## Σ13[001](320) symmetrical tilt grain boundary in body-centered cubic molybdenum
DFT (PBEsol) results
remark: not checked against measurements
work of separation of the interface: 4.91 J m⁻²